Calculated properties

* (100) In$_2$Pd$_4$Ca surface (P4$_2$/mnm, #136), 11.7 Å slab: optB88-vdW density of electronic states g(E) within roughly 0.2 eV on either side of the Fermi level 0.410 states/eV per atom
* Cu$_2$SrBaS$_2$F$_2$ (P4mm, #99), neutral F vacancy defect (VF), 32 atoms per supercell: OFR2 maximum local spin moment 0.036 μB
* RhK$_4$O$_5$ (I4, #79): PBEsol+DMFT maximum PM-phase persistent d-shell moment 1.728 μB, largest instantaneous d-shell magnetic moment 2.185 μB
* (100) Pt$_3$LaSb surface (I4mm, #107), 6.2 Å slab: DFT (r2SCAN) mean nearest-neighbour (NN) spacing 2.660 Å, slab thickness between the outermost nuclei 5.830 Å, minimum nearest-neighbour distance 2.532 Å
* SrCl4 (P-1): DFT-PBEsol directionally averaged hole effective mass (harmonic mean) 2.524 m_0, polycrystalline shear modulus in the Voigt-Reuss-Hill approximation 4.39 GPa, aggregate Young's modulus Y (VRH) 11.45 GPa, Hill-averaged Poisson ratio 0.305, isotropic aggregate V$_P$ 2.430 km/s
* L12 GaFe$_3$ (Pm$\bar{3}$m, #221), substitutional Si on the Fe site (SiFe), 1 in every 24 substituted: DFT (r2SCAN) density of electronic states g(E) within roughly 0.4 eV on either side of the Fermi level 0.495 states/eV per atom, spin polarization near the Fermi level -29.99 %, cell spin magnetic moment 56.43 μB, maximum local spin moment 2.692 μB
* Ga$_3$PdPt$_2$Mg$_3$ (P31m, #157): r2SCAN+D3(BJ)-ATM density of electronic states g(E) within roughly 0.4 eV on either side of the Fermi level 0.306 states/eV per atom
* open-framework Si (Si24), Zn at a substitutional site (ZnSi) (site 1 of 3), 1 in every 60 substituted: TM (remark: doubtful: it includes the strain energy of another functional's geometry) substitution energy E$_{sub}$ 2.15 eV